| crystal | symmetry | theory | mixing energy relative to CuCNS and CuCNSe in the P63mc structure [meV/atom] |
|---|---|---|---|
| ordered CuCNSe₀.₇₅S₀.₂₅ | Cm | hybrid DFT (HSE06) | 2.373 |